crystal & space group & system & functional & remark & result \\
\hline
Ti3TaSn2(10-10) slab & P-3m1 & film thickness 12.1 Å & r²SCAN+SOC & doubtful: it includes the strain energy of another functional's geometry & surface energy σ 1.76 J/m^2 \\
Rb2VCl4Br2 & I4/mmm & - & DFT-PBEsol & - & formation energy per atom -1.55 eV atom⁻¹ \\
BaSr3Se3Te & Pmmm & - & DFT-HSE06 & - & calculated band gap 2.71 eV \\
Na4CdAs2 & R-3m & - & HISS & - & calculated band gap 1.29 eV \\
BeZn3SeS3 & R3m & - & DFT-PBEsol & - & bulk modulus B_0 79 GPa \\
AuAlS2 & P2/c & - & r²SCAN+D4 & - & formation energy per atom -0.87 eV atom⁻¹ \\
LuIrSn(10-10) slab & P-62m & film thickness 6.4 Å & DFT-HSE06 & doubtful: it includes the strain energy of another functional's geometry & surface energy σ 1.58 J/m^2 \\
tetragonal PbTiO3 & P4mm & V substituting for Ti, 1 in 8 & r²SCAN+rVV10 & - & calculated width of the largest electronic gap close to E_F 1.138 eV; calculated ε(lowest unoccupied) − ε(highest occupied) 1.138 eV \\
InMnGaF6 & P312 & - & DFT-r2SCAN & - & hole effective mass (harmonic mean over directions) 2.821 m₀; maximum spin magnetic moment on a single atom 4.437 μB \\
full-Heusler Ba2AuSb(110) slab & - & film thickness 11.5 Å & DFT-HSE06 & - & EA 2.43 eV \\
Cs2Li2ZrSe4 & C222 & neutral Cs-site vacancy (V(Cs)), relative to the pure elements, supercell of 36 atoms & GAM & doubtful: it includes the strain energy of another functional's geometry & E_form 2.77 eV \\
orthorhombic CsO4I(001) slab & Pnma & film thickness 21.6 Å & DFT-HSE06 & - & calculated direct band gap 4.824 eV \\
PbCdSnS3(11-20) slab & P3m1 & film thickness 4.0 Å & DFT-r2SCAN & - & surface energy σ 0.14 J/m^2 \\
Fe6Al2B & P-62m & neutral N interstitial (N(i)), 27-atom simulation cell & DFT-PBEsol & - & displacement d_max of the most displaced host atom 0.167 Å \\
ZrWCoSi2(100) slab & I-4m2 & film thickness 3.7 Å & DFT-HSE06 & - & maximum spin magnetic moment on a single atom 1.603 μB \\
MgY3Ir2RhZn2 & Amm2 & - & optB88-vdW & doubtful: it includes the strain energy of another functional's geometry & formation energy per atom -0.74 eV atom⁻¹ \\
Pd3Bi2S2 & C2/m & Mn-on-Pd substitution (Mn(Pd)) (site 2 of 3), site fraction 1/12 & PET-OMat-S (machine-learned potential) & - & substitutional energy 0.13 eV \\
ordered Ta0.25Nb0.75NiPt & Pmm2 & - & DFT-r2SCAN & - & DOS near E_F (about ±0.4 eV) 0.631 states/eV per atom \\
TiCu3Al2 & P63/mmc & (10-10) surface, 7.1 Å film & DFT-PBEsol & - & work function φ 4.41 eV \\
Zn15In & P-6m2 & Sn-on-Zn substitution (Sn(Zn)) (site 3 of 5), site fraction 1/45 & r²SCAN+SOC & - & DOS near E_F (about ±0.4 eV) 0.208 states/eV per atom \\
MgBe2N2 & P-3m1 & (10-11) surface, 9.1 Å film & DFT-PBEsol & - & valence band maximum below the vacuum level 4.11 eV \\
Zr5C3N2 & C2/m & - & mBEEF & - & DOS near E_F (about ±0.4 eV) 0.224 states/eV per atom \\
BaPbF6 & R-3m & neutral F-site vacancy (V(F)), 24-atom simulation cell & HISS & doubtful & calculated width of the largest electronic gap close to E_F 2.758 eV \\
SrSbAsO6(11-20) slab & P312 & film thickness 10.2 Å & HSEsol & - & calculated band gap 4.18 eV \\
LaIrNi2 & R3m & Fe-on-Ir substitution (Fe(Ir)), site fraction 1/8 & DFT-r2SCAN & - & a 4.222 Å; c 14.58 Å; average bond length at the dopant site (7 nearest neighbors) 2.483 Å; relative change in volume per atom -0.516 % \\
ordered Ge0.4Si0.6 & Imma & Ga-on-Si substitution (Ga(Si)) (site 1 of 3), 8.33% Ga doping & DFT-PBEsol & - & calculated ε(lowest unoccupied) − ε(highest occupied) 0.000 eV; calculated width of the largest electronic gap close to E_F 0.207 eV \\
RuPt4Cu2Al & P4/mmm & neutral Al-on-Cu antisite (next to 8 Pt and 4 Ru), 32-atom cell & PBEsol+DMFT & - & maximum dynamically screened moment of a d shell in the paramagnetic state 0.650 μB; largest instantaneous d-shell moment m_inst 1.645 μB \\
NbIrCo & P63/mmc & - & SevenNet-0 (machine-learned potential) & - & formation energy per atom -0.29 eV atom⁻¹ \\
Al2B4PAs5 & Cm & Sb-on-As substitution (Sb(As)) (site 3 of 5), site fraction 1/15 & DFT-HSE06 & doubtful: it includes the strain energy of another functional's geometry & substitutional energy 0.95 eV \\
Fe2Si & P-3m1 & - & DFT-PBEsol & - & DOS near E_F (about ±0.4 eV) 0.672 states/eV per atom; spin polarization ratio near the Fermi energy 22.73 %; maximum spin magnetic moment on a single atom 2.553 μB \\
Al3InBr12 & C2 & - & HSE06+D3 & - & volumetric mass density 4.082 g/cc; average nearest-neighbor distance ⟨d_NN⟩ 2.510 Å; a 13.15 Å; b 11.23 Å; c 6.459 Å; lattice angle β of the conventional cell 99.85 deg \\
NiAl2(100) slab & C2/m & film thickness 19.3 Å & DFT-r2SCAN & - & average nearest-neighbor distance ⟨d_NN⟩ 2.481 Å; vertical distance between the film's topmost and bottommost nuclei 17.60 Å; minimum interatomic distance 2.421 Å \\